amorphous In-Ga-Zn oxide (In:Ga:Zn = 3:2:1), In atom (with a share of the trapped electrons; neighbours O at 2.12, 2.20, 2.21 and 2.34 Å; nearest metal Ga at 2.69 Å; 4.77 Å from the defect) at interstitial H (charge -1; as a hydroxyl; nearest metals Ga at 2.3 Å, In at 2.5 Å, Ga at 2.5 Å, In at 2.6 Å and In at 2.9 Å) by LAK ΔSCF on r²SCAN geometries (remark: not checked against measurements; a learned potential made the glass; metals trap two of the electrons, and in HSE06 such forms are almost never as stable as charge +1; includes a lasting rearrangement of the glass; without the cell's charged background, about 0.2 eV higher per unit of positive charge) -> core-level In 3d binding-energy shift (relative to its element's mean in the defect-free film) -0.08 eV
amorphous InZnO_x (In/Zn = 2/1), In atom (neighbours O at 2.12, 2.13, 2.20, 2.22, 2.25 and 2.42 Å; nearest metal In at 3.25 Å), quenched structure 8, no defects by LAK ΔSCF on r²SCAN geometries (remark: not checked against measurements; a learned potential made the glass) -> core-level In 3d binding-energy shift (relative to its element's mean in the defect-free film) 0.09 eV
amorphous InGaO_x (In/Ga = 1/1), In atom (with a share of the trapped electrons; neighbours O at 2.03, 2.11 and 2.27 Å; nearest metal In at 2.73 Å; 4.74 Å from the defect) at interstitial H (charge -1; as a hydroxyl; nearest metals Ga at 2.4 Å, Ga at 2.6 Å, Ga at 2.6 Å, In at 2.7 Å and In at 3.4 Å) by r²SCAN ΔSCF (remark: not checked against measurements; a learned potential made the glass; metals trap two of the electrons, and in HSE06 such forms are almost never as stable as charge +1; without the cell's charged background, about 0.2 eV higher per unit of positive charge) -> core-level In 3d binding-energy shift (relative to its element's mean in the defect-free film) -0.48 eV
amorphous InGaO_x (In/Ga = 3/1), metal with a share of the trapped electrons at an O vacancy holding one H (charge -1; with two electrons trapped on metals) by LAK ΔSCF on r²SCAN geometries (remark: not checked against measurements; a learned potential made the glass; without the cell's charged background, about 0.2 eV higher per unit of positive charge; most sites may ionize in a larger cell; some sites aren't minima in HSE06; some sites include a lasting rearrangement of the glass; most sites are probably less stable than at charge +1) -> core-level In 3d binding-energy shift (relative to its element's mean in the defect-free film, mean over the 3 sites where it's bonded to 3 O) -0.40 eV, core-level In 3d binding-energy shift (relative to its element's mean in the defect-free film, mean over the 14 sites where it's bonded to 4 O) -0.57 eV, core-level In 3d binding-energy shift (relative to its element's mean in the defect-free film, mean over the 6 sites where it's bonded to 5 O) -0.44 eV
InGaZnO4 in the amorphous state, In atom (with a share of the trapped electrons; neighbours O at 2.16, 2.17, 2.22, 2.26 and 2.30 Å; nearest metal In at 3.03 Å; 1.9 Å from the defect) at an O vacancy with one H 2.4 Å away (charge -1; as H on metal; the missing O was bonded to 3 In and 1 Ga; the metals nearest to the vacant site are Ga at 1.4 Å, In at 1.9 Å, In at 2.1 Å, In at 2.5 Å and Ga at 3.4 Å) by LAK ΔSCF on r²SCAN geometries (remark: not checked against measurements; a learned potential made the glass; it may ionize in a larger cell; metals trap two of the electrons, and in HSE06 such forms are almost never as stable as charge +1; without the cell's charged background, about 0.2 eV higher per unit of positive charge) -> core-level In 3d binding-energy shift (relative to its element's mean in the defect-free film) -0.32 eV
amorphous InZnO_x (In/Zn = 1/1), In atom (with a share of the trapped electrons; neighbours O at 2.09, 2.38, 2.38, 2.39 and 2.48 Å; nearest metal Zn at 2.75 Å; 2.98 Å from the defect) at interstitial H (charge -1; as a hydroxyl; nearest metals Zn at 2.4 Å, Zn at 2.5 Å, Zn at 2.8 Å, Zn at 2.8 Å and Zn at 2.8 Å) by r²SCAN ΔSCF (remark: not checked against measurements; a learned potential made the glass; it may ionize in a larger cell; metals trap two of the electrons, and in HSE06 such forms are almost never as stable as charge +1; without the cell's charged background, about 0.2 eV higher per unit of positive charge) -> core-level In 3d binding-energy shift (relative to its element's mean in the defect-free film) -0.54 eV
amorphous In-Zn oxide (In:Zn = 5:1), In atom (neighbours O at 2.01, 2.04, 2.09 and 2.19 Å; nearest metal In at 3.25 Å; 2.42 Å from the defect) at an O vacancy (charge +2; the missing O was bonded to 3 In; nearest metals In at 2.3 Å, In at 2.4 Å, In at 2.4 Å, In at 3.2 Å and In at 3.5 Å) by HSE06 ΔSCF on r²SCAN geometries (remark: not checked against measurements; a learned potential made the glass; without the cell's charged background, about 0.2 eV higher per unit of positive charge) -> core-level In 3d binding-energy shift (relative to its element's mean in the defect-free film) 0.61 eV
amorphous InGaO_x (In/Ga = 1/2), In atom (with a share of the trapped electrons; neighbours O at 2.09, 2.18, 2.19 and 2.33 Å; nearest metal Ga at 2.96 Å; 1.95 Å from the defect) at an O vacancy (charge 0; the missing O was bonded to 3 In and 1 Ga; nearest metals Ga at 1.8 Å, In at 2.0 Å, In at 2.0 Å, In at 2.8 Å and In at 3.6 Å) by LAK ΔSCF on r²SCAN geometries (remark: not checked against measurements; a learned potential made the glass) -> core-level In 3d binding-energy shift (relative to its element's mean in the defect-free film) -0.43 eV
non-crystalline In–Ga–Zn oxide with [In]:[Ga]:[Zn] = 2:1:2, In atom (with a share of the trapped electrons; neighbours O at 2.08, 2.10 and 2.12 Å; nearest metal Zn at 2.56 Å; 5.11 Å from the defect) at interstitial H (charge -1; as a hydroxyl; nearest metals Zn at 2.6 Å, Zn at 2.7 Å, In at 2.7 Å, Ga at 3.0 Å and Zn at 3.2 Å) by r²SCAN ΔSCF (remark: not checked against measurements; a learned potential made the glass; it may ionize in a larger cell; metals trap two of the electrons, and in HSE06 such forms are almost never as stable as charge +1; includes a lasting rearrangement of the glass; without the cell's charged background, about 0.2 eV higher per unit of positive charge) -> core-level In 3d binding-energy shift (relative to its element's mean in the defect-free film) -0.64 eV
zinc-blende InP (space group F-43m), Mg on In's site next to a vacancy of P, charge 0, atom: In with 3 P at 2.60 to 2.66 Å and 1 In at 3.23 Å, 2.1 Å from the defect by r²SCAN ΔSCF (remark: such values missed their lab check, which had only other elements; one k-point can split like atoms by about 0.3 eV) -> core-level In 3d binding-energy shift (relative to the perfect crystal) -0.04 eV, initial-state part of the In 3d shift (relative to the perfect crystal) 0.14 eV, final-state (screening) part of the In 3d shift (relative to the perfect crystal) -0.18 eV